First-principles data

- dissociation step Al(N(CH3)2)3I(ad) → Al(N(CH3)2)3(ad) + I(ad) on the Al/Sc-terminated Al3Sc(111) slab: rev-vdW-DF2 (remark: this method missed its lab check) activation energy (Ea) relative to the adsorbed reactant state 0.35 eV
- gas-phase reaction Hf(OSiMe3)4 → Hf(OSiMe3)3 + OSiMe3: a collision-limit estimate on PBE0-D3(BJ) (remark: not checked against measurements) log₁₀ of the upper-bound high-pressure-limit rate coefficient in s⁻¹ at 200 °C -41.4, log₁₀ of the upper-bound high-pressure-limit rate coefficient in s⁻¹ at 300 °C -30.5, log₁₀ of the upper-bound high-pressure-limit rate coefficient in s⁻¹ at 400 °C -22.8
- Lu-doped wurtzite Ga0.75Sc0.25N with Lu on 16.7% of cation sites, zero external stress, random alloy modelled by one Ga28Sc12Lu8N48 SQS, no domain walls: DFT-LDA (remark: not checked against measurements) piezoelectric coefficient e33 2.45 C/m2, piezoelectric coefficient e31 -0.62 C/m2, piezoelectric coefficient e15 -0.26 C/m2, clamped-film piezoelectric coefficient e31,f -2.37 C/m2
- anatase cell of 8 TiO2 units with 2 In and 1 W occupying Ti positions, minimum-energy configuration among those examined, at zero applied stress: DFT-LDA (remark: the same calculation in r2SCAN+rVV10 missed its lab check; these methods wrongly put other TiO2 phases below rutile) E − E_rutile 18.2 meV per formula unit
- O-deficient, Co-doped monoclinic Hf0.5Zr0.5O2 (P21/c), 9.38% of cation sites holding Co and 4.69% of O sites empty for charge neutrality, fully relaxed, single Zr15Hf14Co3O61 SQS: HSE06 hybrid DFT (remark: not checked against measurements) shortest pseudocubic lattice parameter 5.144 angstrom, intermediate pseudocubic lattice parameter 5.145 angstrom, largest of the three pseudocubic cell lengths 5.299 angstrom
- amorphous InGaZnO4 of low density (4.75 g/cm³), O atom (neighbours Zn at 2.01 Å (which has 3 O), Ga at 2.03 Å (3 O), In at 2.16 Å (5 O), In at 2.40 Å (6 O); 2.63 Å from the defect) at an O vacancy holding one H (charge -1; as H on metal; the missing O was bonded to 2 Ga and 1 Zn; nearest metals Zn at 1.7 Å, Ga at 1.7 Å, Ga at 2.9 Å, Ga at 3.5 Å and In at 3.8 Å): LAK ΔSCF on r²SCAN geometries (remark: not checked against measurements; a learned potential made the glass; metals trap two of the electrons, and in HSE06 such forms are almost never as stable as charge +1; without the cell's charged background, about 0.2 eV higher per unit of positive charge) O 1s chemical shift in binding energy, referenced to the average of all O sites in the defect-free film -0.38 eV
- zinc-blende Si0.5Ge0.5 (F-43m), Pd_Si defect, ordered alloy, total magnetic moment 0 μB for q = 0 and 1 μB for q = -1: HSE06 hybrid DFT (remark: the same atoms are lower as another defect; the spin is unsure; from an extrapolated curve; such barriers missed their lab check, and real ones can be far lower) electron capture barrier Eb (classical, CCD, initial charge state q = 0) 0.17 eV
- Mo/Si-terminated A15 Mo3Si(100) under a thin melt-quenched SiO2 layer, overlayer of 38 atoms/nm², configurational average (n = 2), 95 Å² surface supercell: r²SCAN + Boltzmann transport (remark: this method missed its lab check on pure metals; a learned potential made the layer) 1 - p (0 for a specular surface) 0.521, (ρ_film − ρ0)·t/2 for a thick film with two identical surfaces, averaged over current directions 10.40 μΩ cm nm, excess resistivity–thickness product per surface in the thick-film limit, along the less resistive of two orthogonal in-plane directions 10.09 μΩ cm nm, size-effect resistivity increment times thickness for each surface of a thick film, current parallel to the more resistive of two mutually perpendicular surface axes 10.72 μΩ cm nm
- the reaction SiH3OC(CH3)(CHC(CH3)(O))* → acac* + SiH3* on Mo(321), acac: acetylacetonate: harmonic transition-state theory on rev-vdW-DF2 (remark: this method missed its lab check on barriers; a lower, chelated state may have been missed; it probably has a faster way to split) decadic logarithm of the forward rate coefficient in s⁻¹ at 200 °C 12.2, decadic logarithm of the forward rate coefficient in s⁻¹ at 300 °C 12.4, decadic logarithm of the forward rate coefficient in s⁻¹ at 400 °C 12.5
- Al0.25Ga0.75N(0001)–Al2O3 interface structure, mean line of the regular Al atoms inside the amorphous Al2O3 in a stack: r²SCAN ΔSCF on HSE06 geometries (remark: one small model of the interface; the glass has partly ordered; includes this model's interface dipole) Al 2p BE referenced to the Al0.25Ga0.75N VBM (calibrated to a single experimental peak) 73.29 eV
- Cl atom transfer from adsorbed AlBr2Cl to the Al-terminated Al3Ta(110) surface, leaving AlBr2*: RPBE//rev-vdW-DF2 (remark: this method puts whole depositions too far uphill) reaction energy for separately adsorbed reactants and products 0.31 eV
- monoclinic ZrO2 (P21/c), interstitial Co: r²SCAN with HSE06 band edges (remark: a lower state may be missing; less sure for a partly filled d or f shell; an unsure finite-size correction; the carriers may be the host's own; a charge may not be stable; the host's gap may be too narrow) trap level Et − Ev (4+/3+) 0.30 eV, trap depth Ec − Et (4+/3+) 4.90 eV
- HfO2 (Pbcn, SG 60) with calcium at 3.12% of cation sites, charge neutrality being kept by oxygen vacancies at 1.56% of oxygen sites, coherent with the (001) plane of the polar phase at -2% biaxial strain, in its own most stable orientation, one SQS supercell (Hf31CaO63): r²SCAN+rVV10 (remark: not checked against measurements) shortest pseudocubic lattice parameter 4.921 angstrom, intermediate pseudocubic lattice parameter 5.131 angstrom, largest of the three pseudocubic cell lengths 5.698 angstrom
- InAs (F-43m), slip by 1/2[1-10] on the (110) plane: r2SCAN meta-GGA (remark: not checked against measurements) γ_usf with in-plane atomic positions held fixed and relaxation along the plane normal 1104 mJ/m², fractional slip displacement at the energy maximum, relaxed only along the plane normal 0.5, maximum restoring stress, relaxation along the plane normal only 8.50 GPa
- ferroelectric LiTaO3 (R3c), interstitial Ru: DD-RSH-CAM (remark: a lower state may be missing; less sure for a partly filled d or f shell; this method missed its lab check) trap level Et − Ev (2+/0) 5.59 eV, trap depth Ec − Et (2+/0) 1.03 eV
- In in place of one Ni atom 0.7 Å below the Ni-terminated δ-Ni2Si(100) surface, axes b < a < c, In relaxes off the site: BEEF-vdW on rescaled rev-vdW-DF2 geometries (remark: the same calculation in rev-vdW-DF2 missed its lab check on pure metals; the clean slab may be magnetic) substitutional formation energy E_f (μ_In from gaseous InH3 minus 3/2 H2, μ_Ni from ferromagnetic solid Ni) -1.98 eV
- MeC(NMe)2* + H2O2* → MeC(NMe)(NHMe)* + OOH* on Ni(111), HMe-amd: N,N'-dimethylacetamidine, Me-amd: N,N'-dimethylacetamidinate: RPBE//rev-vdW-DF2 (remark: a reactant or product has no intact minimum) barrier height from the separately adsorbed reactants 0.14 eV
- RP-phase Sr3Zr2O7, (001) film at 0% biaxial strain, space group Cmc21, the ideal Ruddlesden-Popper cell's axes a ≤ b: DFT (PBEsol) (remark: the same calculation in r2SCAN+rVV10 missed its lab check; r2SCAN+rVV10 missed a lab check of how strain shifts anatase's soft mode) frequency of the soft mode polarized along a 133 cm⁻¹, soft-mode frequency ωs in the b direction 133 cm⁻¹, frequency of the soft mode polarized along c 152 cm⁻¹, soft-mode fraction of the ionic dielectric constant along a 0.20, fraction of the b-axis ionic permittivity due to the soft mode 0.20, soft-mode fraction of the ionic dielectric constant along c 0.16
- polar Pca2₁ phase of Hf0.5Zr0.5O2 with 3.12 cat.% Al and F on 1.56% of anion sites, unstressed, one Zr16Hf15AlO63F special quasi-random structure, single-domain, long axis labelled 1, positive 3 along the polarization relative to the fluorite parent phase: r²SCAN+rVV10 (remark: not checked against measurements) piezoelectric coefficient e33 -1.52 C/m2, piezoelectric coefficient e31 -1.83 C/m2, piezoelectric coefficient e32 -1.71 C/m2, piezoelectric coefficient e15 -0.32 C/m2, piezoelectric coefficient e24 0.65 C/m2
- Ge(100)-(2×1), with one OH and one H on each dimer, and every OH on the same side of the row, band of the twist of CH2 bonded to C and N (mixed with the wag of CH2 bonded to C and N; the higher in wavenumber of 2 such; one mode per cell) at the reacting site after the step O-H* + Hf(NEtMe)4 → O-Hf(NEtMe)3* + HNEtMe, 1.3 nm² cell: rev-vdW-DF2 (remark: the product may have lower forms) ω_harm 1291 cm⁻¹
- pair of neutral Cr and Pb atoms in vacuum, head-on approach along the lowest potential curve found, at the stated c.m. energy: scalar-relativistic LDA (remark: not checked against measurements) distance of closest approach at 300 eV 0.891 angstrom, distance of closest approach at 1000 eV 0.655 angstrom, distance of closest approach at 3000 eV 0.4723 angstrom
- alpha-GaN, Na_Ga defect, total spin moment of 3 μB in the +1 charge state and 2 μB in the 0 charge state: r2SCAN meta-GGA (remark: the spin is unsure; such values missed their lab check) lattice relaxation energy in charge state +1, starting from the relaxed structure of charge state 0 0.26 eV, mean number of phonons emitted (Huang–Rhys factor) on relaxing in charge state +1 from the charge 0 geometry 5.8, effective vibrational energy ħΩ of the charge +1 state along the +1/0 configuration coordinate 28 meV, lattice relaxation energy in charge state 0, starting from the relaxed structure of charge state +1 0.28 eV, mean number of phonons emitted (Huang–Rhys factor) on relaxing in charge state 0 from the charge +1 geometry 5.4, effective vibrational energy ħΩ of the charge 0 state along the +1/0 configuration coordinate 34 meV
- perovskite SrTiO3 with 5 Zr for Ti in 8 formula units, one quasi-random cell, stress-free, space group P1, pseudocubic axes a ≤ b ≤ c, single domain at 0 K and fixed strain: DFT (PBEsol) (remark: the same calculation in r2SCAN+rVV10 missed its lab check; the cell is polar, so this may be a frozen ferroelectric's response; omits the quantum motion that keeps real SrTiO3 non-polar) ⟨εs⟩ 60.8, a-axis static dielectric constant 52.7, static permittivity in the b direction 74.4, εc(0) 55.4
- quartz (SiO2) (P3221), Re_Si defect, total spin moment of 2 μB in the +1 charge state and 1 μB in the 0 charge state: HSE06 hybrid DFT (remark: such values missed their lab check) lattice relaxation energy in charge state +1, starting from the relaxed structure of charge state 0 1.33 eV, mean number of phonons emitted (Huang–Rhys factor) on relaxing in charge state +1 from the charge 0 geometry 48, effective vibrational energy ħΩ of the charge +1 state along the +1/0 configuration coordinate 22 meV, lattice relaxation energy in charge state 0, starting from the relaxed structure of charge state +1 1.50 eV, mean number of phonons emitted (Huang–Rhys factor) on relaxing in charge state 0 from the charge +1 geometry 43, effective vibrational energy ħΩ of the charge 0 state along the +1/0 configuration coordinate 29 meV